Computed values

monoclinic ordered AgGaSe0.5S1.5 in C2 | DD-RSH-CAM with spin-orbit coupling | calculated band gap Eg: 2.52 eV
trigonal Co2PtTe6 in P-31m | PBEsol | V/N: 22.6 A^3/atom
monoclinic Ag40TiSi7O32 in Cm | r2SCANh | calculated band gap Eg: 1.58 eV
Na2AgAlP2 in Cmce | r2SCAN+rVV10 | V/N: 19.4 A^3/atom
orthorhombic MgNiIn4 (021) in Cmcm, ISPIN = 1 | r²SCAN | workfunction: 3.87 eV
cubic perovskite BaNbO3 in Pm-3m, (100) surface, slab: large | the study of adsorption in HSE06 (starting from r2SCAN's structures) (remark: on one of two sides that nearly tie) | ΔE_H* (HSE06): -0.406 eV
monoclinic IrSbSe4 in C2/m | HSE06 | calculated direct gap Eg^dir: 1.44 eV
orthorhombic HfSiTe4 in Cmc2_1 | rev-vdW-DF2 | magnetic moment per atom: 0.00 μ_B/atom
Zn2SeS in P-4m2 | PBEsol | magnetic moment per atom: 0.00 μ_B/atom
cubic IrSbTe in P2_13 | r2SCAN+rVV10 | calculated band gap Eg: 0.87 eV
Fe8Ga in R-3, (11-26) surface | r²SCAN | E_surf: 2.48 J/m²
monoclinic Ta2Nb5Mo4 in C2/m | r²SCAN | mass density: 10.74 g/cc | decomposition energy (negative if stable): 0 meV per atom | cohesive energy Ec: 6.55 eV/atom | total density of states (TDOS) at EF: 0.79 per eV per atom
Hf2AlC MAX phase in P63/mmc, (0001) surface, sites: 1 | RPA, on RPBE's structures | RPA adsorption energy of H: -1.43 eV
rhombohedral TlPrS2 in R-3m | r²SCAN | mass density: 5.93 g/cc | decomposition energy (negative if stable): -9 meV per atom
polar LiOsO3 | r²SCAN | V/N: 9.8 A^3/atom
cubic La32PN31 in Pm-3m | r2SCANh | calculated band gap Eg: 0.77 eV